First-principles data

Compound & System & Theory & Remark & Result \\
\hline
amorphous ternary oxide containing gallium and zinc in a mole ratio of 1 to 1 & Zn atom (bonded to 4 O; 2.65 Å from the defect) at interstitial H (charge -1; as a hydroxyl; nearest metals Ga at 2.4 Å, Ga at 2.6 Å, Zn at 2.7 Å, Ga at 2.8 Å and Ga at 2.8 Å) & r2SCAN & such values missed their lab check; a learned potential made the glass; metals trap two of the electrons; the sign means little, as η is near 1 & quadrupole coupling C_Q of ⁶⁷Zn -24.8 MHz; field-gradient asymmetry η 0.94 \\
amorphous ternary oxide containing indium and zinc in a mole ratio of 1 to 5 & Zn atom (neighbours O at 1.95, 1.98 and 1.99 Å; H at 1.61 Å; nearest metal Zn at 2.82 Å; 1.61 Å from the defect) at interstitial H (charge -1; as H on metal; nearest metals Zn at 1.6 Å, Zn at 1.7 Å, Zn at 2.4 Å, Zn at 2.5 Å and In at 3.1 Å) & LAK on r²SCAN geometries & such values missed their lab check; a learned potential made the glass; usually not the lowest form at this charge & quadrupole coupling C_Q of ⁶⁷Zn -8.5 MHz; field-gradient asymmetry η 0.42 \\
amorphous InGaZnO4 (cooled at 270 K/ps) & Zn atom (bonded to 4 O; 2.65 Å from the defect) at interstitial H (charge -1; as a hydroxyl; nearest metals In at 2.4 Å, In at 2.6 Å, Zn at 2.6 Å, Zn at 2.8 Å and Ga at 2.9 Å) & r2SCAN & such values missed their lab check; a learned potential made the glass; it may ionize in a larger cell; metals trap two of the electrons, and in HSE06 such forms are almost never as stable as charge +1; includes a lasting rearrangement of the glass; the sign means little, as η is near 1 & quadrupole coupling C_Q of ⁶⁷Zn -25.3 MHz; field-gradient asymmetry η 0.92 \\
amorphous In-Ga-Zn oxide (In:Ga:Zn = 3:2:1) & Zn atom (bonded to 4 O and 1 H; to 4 O without the defect; 1.77 Å from the defect) at an O vacancy holding one H (charge -1; as H on metal; the missing O was bonded to 1 In, 1 Ga and 2 Zn; nearest metals Ga at 1.8 Å, Zn at 2.1 Å, In at 2.4 Å, Zn at 2.7 Å and Ga at 3.2 Å) & r2SCAN & such values missed their lab check; a learned potential made the glass; it may ionize in a larger cell; metals trap two of the electrons, and in HSE06 such forms are almost never as stable as charge +1 & quadrupole coupling C_Q of ⁶⁷Zn -19.2 MHz; field-gradient asymmetry η 0.72 \\
amorphous mixed oxide of indium, gallium and zinc in the atomic proportions 1:3:6 & Zn atom (bonded to 5 O; to 4 O without the defect; 3.89 Å from the defect) at an O vacancy holding two H (charge 0; as two H on metals; the missing O was bonded to 1 Ga and 3 Zn; nearest metals Ga at 1.6 Å, Zn at 2.1 Å, Zn at 2.2 Å, Zn at 2.7 Å and Zn at 3.4 Å) & r2SCAN & such values missed their lab check; a learned potential made the glass & quadrupole coupling C_Q of ⁶⁷Zn -10.3 MHz; field-gradient asymmetry η 0.70 \\
amorphous ternary oxide containing gallium and zinc in a mole ratio of 1 to 5 & Zn atom (bonded to 4 O; to 3 O without the defect; 2.50 Å from the defect) at interstitial H (charge -1; as a hydroxyl; nearest metals Zn at 2.5 Å, Zn at 2.5 Å, Zn at 2.6 Å, Zn at 2.6 Å and Zn at 2.9 Å) & r2SCAN & such values missed their lab check; a learned potential made the glass; it may ionize in a larger cell; metals trap two of the electrons, and in HSE06 such forms are almost never as stable as charge +1; includes a lasting rearrangement of the glass & quadrupole coupling C_Q of ⁶⁷Zn 19.5 MHz; field-gradient asymmetry η 0.54 \\
amorphous ternary oxide containing gallium and zinc in a mole ratio of 1 to 2 & Zn atom (bonded to 4 O; 3.98 Å from the defect) at an O vacancy holding two H (charge 0; as two H on metals; the missing O was bonded to 1 Ga and 3 Zn; nearest metals Ga at 1.7 Å, Zn at 2.2 Å, Zn at 2.4 Å, Zn at 2.5 Å and Zn at 3.3 Å) & r2SCAN & such values missed their lab check; a learned potential made the glass; includes a lasting rearrangement of the glass; the sign means little, as η is near 1 & quadrupole coupling C_Q of ⁶⁷Zn 12.2 MHz; field-gradient asymmetry η 0.95 \\
amorphous In-Zn oxide (In:Zn = 1:2) & Zn atom (bonded to 4 O at 1.91 to 1.95 Å), defect-free, quenched sample 5 & HSE06 on r²SCAN geometries & such values missed their lab check; a learned potential made the glass & quadrupole coupling C_Q of ⁶⁷Zn 12.5 MHz \\
amorphous In-Ga-Zn oxide (In:Ga:Zn = 10:1:1) & Zn atom (bonded to 4 O at 1.93 to 2.19 Å), defect-free, quenched sample 7 & HSE06 on r²SCAN geometries & such values missed their lab check; a learned potential made the glass & quadrupole coupling C_Q of ⁶⁷Zn 26.6 MHz \\
amorphous In-Ga-Zn oxide (In:Ga:Zn = 1:4:1) & Zn atom (bonded to 5 O at 1.91 to 2.50 Å), defect-free, quenched sample 7 & HSE06 on r²SCAN geometries & such values missed their lab check; a learned potential made the glass & quadrupole coupling C_Q of ⁶⁷Zn -30.1 MHz \\
amorphous mixed oxide of indium, gallium and zinc in the atomic proportions 1:1:4 & Zn atom (with a share of the trapped electrons; neighbours O at 2.03, 2.14, 2.21 and 2.49 Å; nearest metal Zn at 2.58 Å; 1.62 Å from the defect) at an O vacancy (charge 0; the missing O was bonded to 3 Zn; nearest metals Zn at 1.6 Å, Zn at 1.7 Å, Zn at 2.1 Å, Zn at 3.0 Å and Zn at 3.0 Å) & r2SCAN & such values missed their lab check; a learned potential made the glass & quadrupole coupling C_Q of ⁶⁷Zn 16.2 MHz; field-gradient asymmetry η 0.60 \\
amorphous mixed oxide of indium, gallium and zinc in the atomic proportions 2:1:2 & Zn atom (bonded to 4 O at 1.91 to 2.02 Å) (the 3rd highest in coupling of 3 such), quenched structure 6, no defects & r2SCAN & such values missed their lab check; a learned potential made the glass & quadrupole coupling C_Q of ⁶⁷Zn -18.7 MHz; field-gradient asymmetry η 0.62 \\